DFT results

[r²SCAN+rVV10] triclinic C14H13CuN3OS (P-1): conduction-band effective mass 24° off the bc-plane normal = 7.6 m0, effective mass of electrons at an angle of 5° to [1−1−1] = 25 m0
[r²SCAN+U+rVV10] trigonal HgVCl2 (mercury vanadium chloride) (P-3m1): mn* parallel to the (001) plane = 0.18 m0, electron m* (∥ c) = 2.9 m0
[r²SCAN+rVV10] rhombohedral KNdS2 (potassium neodymium sulfide) (R-3m): mn* parallel to the (001) plane = 0.50 m0, electron m* (∥ c) = 0.72 m0
[r²SCAN+U+rVV10] hexagonal FrMnCl3 (francium manganese chloride) (P6_3/mmc): mn* parallel to the (001) plane = 3.8 m0, electron m* (∥ c) = 6.5 m0
[r²SCAN+rVV10] monoclinic LiHAt (C2/m): electron effective mass along b = 0.37 m0, conduction-band effective mass 15° off the bc-plane normal = 0.38 m0, effective electron mass at 15° to the c direction = 1.3 m0
[r²SCAN+rVV10] monoclinic SnBS3 (P2_1/c): electron effective mass along b = 0.30 m0, conduction-band effective mass 13° off the bc-plane normal = 0.49 m0, effective electron mass at 13° to the c direction = 2.9 m0
[DFT-r2SCAN] monoclinic SnWO4 (tin(II) tungstate) (P2/c): effective mass of electrons at an angle of 14° to [10−1] = 1.4 m0, effective mass of electrons at an angle of 14° to [101] = 3.0 m0, electron effective mass along b = 8.7 m0
[DFT-r2SCAN] trigonal Li2SrGeO4 (lithium strontium germanate) (P3_121): mn* parallel to the (001) plane = 0.53 m0, electron m* (∥ c) = 0.54 m0